Computed values

GGA-PBEsol predicts that a Sr_La center (next to 2 S, 1 Sn and 3 Te) in ordered La₃SnTe₁.₅S₀.₅ (P-1) (1 in every 18 substituted) has an energy of substitution of 0.1 eV.
r2SCAN+rVV10 predicts that ErScP2O8 (I-4m2) has a maximum local spin moment of 2.906 μB.
GGA-PBEsol predicts that the (10-10) surface of GdCuCd (P-62m) (6.4 Å film) has a surface energy of 1.4 J m-2.
MACE-MPA-0 (machine-learned potential) predicts that LiFeN (Pmn2₁) has a shear modulus (VRH average) of 39.47 GPa, a Hill-averaged Young's modulus of 99.15 GPa, a Hill-averaged Poisson ratio of 0.256, a v_L (polycrystal) of 5.320 km s⁻¹, a polycrystalline transverse sound velocity of 3.047 km s⁻¹ and a Debye temperature from elastic wave velocities of 467.8 K.
GGA-PBEsol gives the (100) Sr₂In₃Bi₂ surface (C2/m) (film 11.2 angstroms in thickness) a mean density of states in a window of roughly ±0.2 eV centred on E_F of 0.522 states/eV per atom.
GGA-PBEsol gives a neutral Ir vacancy (site 1 of 2) in Ir2Ni (Pnma) (24-atom cell, Ir-rich) a formation energy of 1.7 eV.
HISS predicts that a 2D sheet of ThOHCl (R-3m) (3 ML) has a CBM effective mass of 2.65 m_0.
DD-PBE0 gives Sc7AlN8 (Pmmm) a theoretical largest eigenvalue gap in the neighborhood of the Fermi level of 0.765 eV and a theoretical HOMO-LUMO energy gap ΔE_HL of 0.765 eV.
DFT-LDA gives a Rb_Cs center (14-fold site) in Cs₃PtH₅ (P4/mbm) (1 in every 12 substituted) (remark: doubtful: it includes the strain energy of another functional's geometry) an energy of substitution of 0.2 eV.
r2SCAN+D3(BJ) gives a substitutional vanadium impurity at the Te site (site 1 of 3) in monoclinic As₂Te₃ (16.7% V substitution) (remark: doubtful: the moment doesn't fit the electron count, so bands are partly filled on this k-mesh) a net μ_spin per cell of 1.972 μB and a maximum local spin moment of 1.972 μB.
HSE gives a Ti_La center in La₂Zr₂O₇ (Fd-3m) (1 in every 8 substituted) a theoretical largest eigenvalue gap in the neighborhood of the Fermi level of 2.756 eV, a theoretical HOMO-LUMO energy gap ΔE_HL of 2.756 eV, a net μ_spin per cell of 1 μB and a maximum local spin moment of 0.729 μB.
HISS gives the (110) RhCo₄Ga₅ surface (P4/mmm) (film 4.1 angstroms in thickness) (remark: doubtful) a work function φ of 4.6 eV.
r²SCAN gives the (100) SrAgAl₂Si surface (Imm2) (film 8.4 angstroms in thickness) a work function φ of 3.7 eV.
GAM predicts that a Bᵢ⁰ center in LaRhSn₃ (I4mm) (calculated in a cell of 25 atoms) has a mean density of states in a window of roughly ±0.4 eV centred on E_F of 0.589 states/eV per atom.
r²SCAN gives TiCo₄Al₅ (P4/mmm) a mean density of states in a window of roughly ±0.4 eV centred on E_F of 0.471 states/eV per atom.
GGA-PBEsol predicts that a Si_In center (site 2 of 2) in In₂Ga₄BP₇ (Cm) (1 in every 4 substituted) (remark: doubtful: it relaxed to a cell whose proportions differ from the given one's by over 8%) has an energy of substitution of 0.4 eV.